MGGAC gives UCoP2 in P4/nmm (+3% uniaxial strain along [001], other dimensions held) (remark: doubtful) a density of states N(E) averaged over approximately E_F ± 0.2 eV of 0.549 states/eV per atom, a spin polarization ratio near the Fermi energy of 49.70 % and a largest local magnetic moment (spin contribution) of 2.099 μ_B. r²SCAN+rVV10 predicts that Cd₂SnSSe₂ in P3̄m1, No. 164 has a density of states N(E) averaged over approximately E_F ± 0.2 eV of 0.077 states/eV per atom. optB86b-vdW predicts that Pd₂Pt₄Ge₃ in Amm2, No. 38 has a density of states N(E) averaged over approximately E_F ± 0.2 eV of 0.236 states/eV per atom. rev-vdW-DF2 predicts that Mo₂TiSe₃Te₃ in Cm, No. 8 has a density of states N(E) averaged over approximately E_F ± 0.2 eV of 0.341 states/eV per atom. r2SCAN gives PuOs₂Sn₂ in I4/mmm, No. 139 a density of states N(E) averaged over approximately E_F ± 0.2 eV of 0.768 states/eV per atom, a spin polarization ratio near the Fermi energy of 18.10 % and a largest local magnetic moment (spin contribution) of 5.260 μ_B. HSE06 gives Cs₂Lu₂Bi₂S in I4/mmm, No. 139 a density of states N(E) averaged over approximately E_F ± 0.2 eV of 0.200 states/eV per atom. PBEsol+SOC predicts that MoFe₃ in P6₃/mmc, No. 194 has a density of states N(E) averaged over approximately E_F ± 0.2 eV of 1.215 states/eV per atom, a largest local magnetic moment (spin contribution) of 0.404 μ_B and a magnitude of the largest atomic orbital magnetic moment of 0.023 μ_B. LAK gives Ti3MoAl2 in P4/mmm (at 6 GPa) a density of states N(E) averaged over approximately E_F ± 0.2 eV of 0.598 states/eV per atom. r2SCAN gives Zr₃Ti₃Sn₂Pb in P6̄2m, No. 189 a density of states N(E) averaged over approximately E_F ± 0.2 eV of 0.615 states/eV per atom. HSE06 predicts that WC-type NbN in P6̄m2, No. 187 (under +1.5% shear between [11̄00] and [0001]) has a density of states N(E) averaged over approximately E_F ± 0.2 eV of 0.027 states/eV per atom, a strain energy of 1.863 meV atom⁻¹ and a shear component of the stress tensor of 3.726 GPa. PBEsol predicts that YAgAl in P6₃/mmc, No. 194 (remark: doubtful: the average over energy may be far from the value at the Fermi level itself, and can even change the other way) has a density of states N(E) averaged over approximately E_F ± 0.2 eV of 0.657 states/eV per atom. PBEsol predicts that Hf₃Zr₃PdSb₂ in P6̄2m, No. 189 (+4.5% (0001) biaxial strain) has a density of states N(E) averaged over approximately E_F ± 0.2 eV of 0.592 states/eV per atom, a strain energy of 57.94 meV atom⁻¹ and a direction-averaged in-plane stress σ_ip (positive for tension) of 9.288 GPa. PBEsol predicts that Cs2RbRhO6 in Fm-3m (+2% biaxial strain in the (001) plane) (remark: doubtful: the average over energy may be far from the value at the Fermi level itself, and can even change the other way) has a density of states N(E) averaged over approximately E_F ± 0.2 eV of 1.452 states/eV per atom. LDA predicts that CsCl-type IrAl (-0.75% (111) biaxial strain) has a density of states N(E) averaged over approximately E_F ± 0.2 eV of 0.286 states/eV per atom, a strain energy of 2.302 meV atom⁻¹ and a direction-averaged in-plane stress σ_ip (positive for tension) of -3.765 GPa. BEEF-vdW predicts that monoclinic TaTe₂ in C2/m, No. 12 (under 6 GPa) has a density of states N(E) averaged over approximately E_F ± 0.2 eV of 0.354 states/eV per atom. OFR2 predicts that Cr2Rh3 in I4/mmm (+6.75% shear strain between [110] and [001]) has a density of states N(E) averaged over approximately E_F ± 0.2 eV of 0.997 states/eV per atom. r2SCAN gives Sr₂Mg₅Si₃ in P4mm, No. 99 a density of states N(E) averaged over approximately E_F ± 0.2 eV of 0.216 states/eV per atom. LDA (VWN) gives UAu4Al in F-43m a density of states N(E) averaged over approximately E_F ± 0.2 eV of 1.994 states/eV per atom, a spin polarization ratio near the Fermi energy of 88.64 % and a largest local magnetic moment (spin contribution) of 2.342 μ_B. PBEsol predicts that PdNi2Ag2In in P3m1 (on the lattice of PdNi2Cu2In) has a density of states N(E) averaged over approximately E_F ± 0.2 eV of 0.519 states/eV per atom. optB88-vdW predicts that SrBaAs in I4/mmm, No. 139 has a density of states N(E) averaged over approximately E_F ± 0.2 eV of 0.433 states/eV per atom. r2SCAN gives CsCl-type VRu (under 8 GPa) a density of states N(E) averaged over approximately E_F ± 0.2 eV of 1.482 states/eV per atom and an average band velocity magnitude at E_F of 3.339 10⁵ m/s. r2SCAN predicts that MgCdCo2Ni2In2 in P-4m2 (at 2 GPa) has a density of states N(E) averaged over approximately E_F ± 0.2 eV of 0.497 states/eV per atom, a spin polarization ratio near the Fermi energy of -23.98 % and a largest local magnetic moment (spin contribution) of 1.516 μ_B. PBEsol gives NbPt₂Al₅ in I4/mmm, No. 139 a density of states N(E) averaged over approximately E_F ± 0.2 eV of 0.418 states/eV per atom, a Hill-averaged shear modulus G_H of 66.92 GPa, an aggregate Young's modulus Y (VRH) of 174.0 GPa, a stiffness matrix element C11 of 217.2 GPa, a stiffness matrix element C12 of 85.46 GPa and a stiffness matrix element C13 of 118.3 GPa. r2SCAN predicts that Y₃PbB in Pm3̄m, No. 221 has a density of states N(E) averaged over approximately E_F ± 0.2 eV of 0.234 states/eV per atom. LDA (VWN) predicts that RhCuZn₄ in C2/m, No. 12 has a density of states N(E) averaged over approximately E_F ± 0.2 eV of 0.343 states/eV per atom. r²SCAN+D3(BJ) predicts that α-As (+4.5% axial strain in the [112̄0] direction) (remark: doubtful: the k-mesh, or the interpolation on it, may be too coarse) has a density of states N(E) averaged over approximately E_F ± 0.2 eV of 0.081 states/eV per atom. LDA gives CuSnZn2O4 in Imm2 a density of states N(E) averaged over approximately E_F ± 0.2 eV of 0.248 states/eV per atom. PBEsol gives Fe₂Pt₇ in P6̄2m, No. 189 a density of states N(E) averaged over approximately E_F ± 0.2 eV of 0.767 states/eV per atom, a spin polarization ratio near the Fermi energy of -13.70 % and a largest local magnetic moment (spin contribution) of 3.107 μ_B. r2SCAN gives IrMn₇ in Fm3̄m, No. 225 (+1% axial strain along [001] at fixed cross-section) a density of states N(E) averaged over approximately E_F ± 0.2 eV of 0.737 states/eV per atom, a spin polarization ratio near the Fermi energy of -43.81 % and a largest local magnetic moment (spin contribution) of 3.827 μ_B. rSCAN gives ordered Cu₃Si₀.₅Ge₀.₅ in Pmm2, No. 25 (-1% axial strain in the [100] direction) a density of states N(E) averaged over approximately E_F ± 0.2 eV of 0.263 states/eV per atom. PBEsol predicts that PuGa₂ in P6/mmm, No. 191 has a density of states N(E) averaged over approximately E_F ± 0.2 eV of 2.082 states/eV per atom, an average band velocity magnitude at E_F of 1.393 10⁵ m/s, a spin polarization ratio near the Fermi energy of 70.15 % and a largest local magnetic moment (spin contribution) of 5.218 μ_B. PBEsol gives TiMoAl₆ in C2/m, No. 12 a density of states N(E) averaged over approximately E_F ± 0.2 eV of 0.249 states/eV per atom.